Calculated properties

Ge, substitutional B neighboring substitutional Sb, at the measured lattice, charge 0 | DFT-r2SCAN (remark: such values missed their lab check; one k-point can split like atoms by about 0.3 eV) | Ge 2p core-electron binding energy shift ΔCEBE referenced to defect-free bulk (initial-state model, mean of 3 atoms at a distance of 2.7 Å from the defect centre): -0.05 eV | Ge 2p core-electron binding energy shift ΔCEBE referenced to defect-free bulk (initial-state model, mean of 3 atoms at a distance of 3.3 Å from the defect centre): 0.22 eV | Ge 2p core-electron binding energy shift ΔCEBE referenced to defect-free bulk (initial-state model, mean of 5 atoms at a distance of 4.1 Å from the defect centre): -0.01 eV | Ge 2p core-electron binding energy shift ΔCEBE referenced to defect-free bulk (initial-state model, mean of 3 atoms at a distance of 4.8 Å from the defect centre): -0.07 eV | Ge 2p core-electron binding energy shift ΔCEBE referenced to defect-free bulk (initial-state model, mean of 3 atoms at a distance of 5.2 Å from the defect centre): 0.09 eV | Ge 2p core-electron binding energy shift ΔCEBE referenced to defect-free bulk (initial-state model, mean of 2 atoms at a distance of 5.6 Å from the defect centre): -0.08 eV
amorphous Ga-Zn oxide (Ga:Zn = 2:1), O atom (bonded to 1 Ga and 2 Zn; 2.35 Å from the defect) at an O vacancy holding two H (charge 0; as two H on metals; the missing O was bonded to 2 Ga and 2 Zn; nearest metals Zn at 1.7 Å, Ga at 2.0 Å, Ga at 2.2 Å, Zn at 2.4 Å and Zn at 3.5 Å) | HSE06 on r²SCAN geometries (remark: such values missed their lab check; a learned potential made the glass) | electric quadrupole coupling constant C_Q of the O-17 nucleus: 6.00 MHz
GaAs [F-43m], As vacancy at the perfect screw dislocation, Burgers vector 1/2⟨110⟩, line along ⟨110⟩, core structure: glide set, reconstructed with a double period, one defect per 16.0 Å of line | dielectric-dependent r²SCAN hybrid on r²SCAN geometries (remark: the same calculation in r2SCAN missed its lab check in Si) | segregation energy from the bulk (charge state +1) to the dislocation core (charge state -1), Fermi level at mid-gap, sign chosen so that positive means attraction: 2.18 eV
zinc-blende InP [F-43m], Ag on In's site, net spin 2 μB at charge 0 and 1 μB at charge -1 | DFT-HSE06 (remark: such values missed their lab check) | spectral width of the emission at T = 0 K (e⁻ capture, initial q = 0): 0.12 eV | free-to-bound emission linewidth at 0 K (hole capture in charge state -1): 0.10 eV
oxygen interstitial defect in amorphous In-Ga-Zn oxide of metal composition In:Ga:Zn = 2:3:1, at a site where it rests at charge 0 as a peroxide ion, with O bonded to Ga at 1.90 Å, In at 2.16 Å, and O bonded to Ga at 1.94 Å, Zn at 2.18 Å | HSE06 (relaxed in HSE06) (remark: a learned potential made the glass; not checked against measurements, and a related check on crystals missed; one site in one model; includes a lasting rearrangement of the glass) | acceptor level (0/-1) below Ec: 1.07 eV | double acceptor level (-1/-2) below Ec: 1.73 eV | transition level (0/-2) above Ev: 1.24 eV | acceptor level (0/-1) above Ev: 1.57 eV | double acceptor level (-1/-2) above Ev: 0.91 eV
Ni(PF3)4 on Al/Ni-terminated NiAl(110) in the presence of preadsorbed PF3 (1.8 × 10¹⁴ cm⁻²), 1.64 nm² cell | RPBE//rev-vdW-DF2 (remark: the same calculation in rev-vdW-DF2 missed its lab check on clean surfaces) | adsorbate binding energy (negative = attractive): 0.24 eV | weakening of adsorption relative to the clean surface (positive if weaker): 0.06 eV
gas-phase dissociative electron attachment e⁻ + SbH(NEtMe)2 → SbH(NEtMe) + NEtMe⁻ | CCSD(T)//ωB97X-D3(BJ) (remark: not checked against measurements) | reaction threshold energy from thermochemistry at 0 K: 1.61 eV
RuSi [#221], Os diffusing by the vacancy mechanism, starting from Os on Si's site and a vacancy of Si, whose lowest pair has Os moved to Ru's site | RPBE on r²SCAN geometries (remark: not checked against measurements; may not be converged with the cell's size; the host rearranges differently round the pair and the lone vacancy) | solute–vacancy binding energy (positive = attractive): 0.59 eV
reaction TiI4* → TiI3* + I* on Al-terminated γ-TiAl(110) precovered with 3.7 CH3CH(CH2)CH3 per nm², 1.37 nm² cell | r²SCAN+rVV10//rev-vdW-DF2 (remark: the same calculation in rev-vdW-DF2 missed its lab check on clean surfaces' barriers; the surface itself rearranges; the energy of spin polarization is rev-vdW-DF2's; the layer rearranges into a higher form than its reference, and a lower one may exist; may include a further rebuilding of the surface; the slab's lower magnetic state isn't used; it binds differently on the clean surface; DFT didn't follow the whole path; the clean surface's value is doubtful) | transition-state energy relative to that on the clean surface, both referenced to the gas phase: 1.25 eV
fluorinated monoclinic HfO2(-111), with 18.3 F per nm², ligand transfer F* + HBr → Br* + HF, which hands Br to a top Hf atom (originally bonded to 5 F and 3 O), 1.31 nm² cell | RPBE//r²SCAN+rVV10 (remark: r2SCAN+rVV10 missed its lab check on barriers; a higher saddle may lie on the way; a lower path may exist; a surface atom is also pulled from its site; the saddle covers only part of the step; the starting site has a lower form; the surface is metastable, as it has a lower form) | barrier height measured from the adsorbed state: -0.40 eV | energy of the TS referenced to the separated reactants: -0.12 eV
vapor-phase conversion of ZrCl4 and SiF4 into ZrCl3F and SiClF3 by exchange of ligands | transition-state theory with Eckart tunneling on ωB97M-V//ωB97X-D3(BJ) (remark: not checked against measurements; part of the path wasn't followed, so the barrier may be higher) | log10(k∞/cm³ molecule⁻¹ s⁻¹) at 100 °C: -23.1 | log10(k∞/cm³ molecule⁻¹ s⁻¹) at 200 °C: -21.1 | log10(k∞/cm³ molecule⁻¹ s⁻¹) at 300 °C: -19.8 | log10(k∞/cm³ molecule⁻¹ s⁻¹) at 400 °C: -18.9
Si(OCH3)4 + N2H4 → Si(NHNH2)(OCH3)3 + CH3OH protolysis transition state in the gas phase, singlet path | ωB97X-D3(BJ) | r(H–O) for the bond being formed: 1.21 angstrom | MBO(H···O) for the bond being formed: 0.46
protonolysis reaction Nb(OH)Cl4(g) + H2O(g) → Nb(OH)2Cl3(g) + HCl(g) | transition-state theory with Eckart tunneling on r²SCAN-D4//ωB97X-D3(BJ) (remark: the same calculation in ωB97M-V missed its lab check on rates) | log10(k∞/cm³ molecule⁻¹ s⁻¹) at 100 °C: -13.6 | log10(k∞/cm³ molecule⁻¹ s⁻¹) at 200 °C: -13.6 | log10(k∞/cm³ molecule⁻¹ s⁻¹) at 300 °C: -13.5 | log10(k∞/cm³ molecule⁻¹ s⁻¹) at 400 °C: -13.5
diamond(111), with one H on each top C atom, after adsorbing 6.8 HF per nm², 0.88 nm² cell | rev-vdW-DF2//r²SCAN+rVV10 (remark: a rebuilt layer, which a real surface needn't reach; r2SCAN+rVV10 missed its lab check on level shifts) | modification-induced vacuum level shift, measured against the potential deep inside the slab: 0.89 eV
Nb4N3 [I4/mmm], Cl trapped at a vacancy of N, the lowest of the inequivalent N sites, Cl next to 6 Nb and 8 N | DFT-r2SCAN | Cl Bader charge: -0.96 e | QTAIM atomic basin volume of Cl: 15.2 Å³
ordered Hf0.5Zr0.5O2 [#7], F dopant on an O site neighboring a W dopant on a Hf site, polar orthorhombic phase, Hf and Zr in alternate (001) planes, charge 0, spin 3/2, on the O site with 2 Hf and 1 Zr at a mean 2.11 Å, about C1 symmetry, nucleus: O with 1 Hf at 2.04 Å and 2 Zr at 2.04 to 2.15 Å, 2.8 Å from the atom with the most spin | PBEsol on HSE06 geometries | ¹⁷O Fermi contact term: -9.46 MHz | uniaxial hyperfine constant b of the oxygen-17 nucleus (A∥ = a + 2b): -0.99 MHz | ¹⁷O nuclear quadrupole coupling e²Qq/h: -1.05 MHz | Voronoi spin population of the atom: 0.042 electrons